{"compound": "ordered MnIn0.2Al0.8", "space_group": "No. 123", "method": "BLYP", "net magnetic moment μ [μB per atom]": 1.12}
{"compound": "Li5Ge", "space_group": "No. 155", "method": "MACE-MPA-0 (machine-learned potential)", "remark": "doubtful: the cell is unstable against strain in DFT", "bulk modulus K [GPa]": 25}
{"compound": "InAl2P3", "space_group": "No. 44", "system": "fixed InAl2As3 cell", "method": "r2SCAN", "calculated E_gap [eV]": 1.94}
{"compound": "C10H10F6IN2P", "space_group": "No. 12", "method": "r2SCAN+rVV10+SOC", "hole conductivity effective mass (directional harmonic mean) [m0]": 1.936}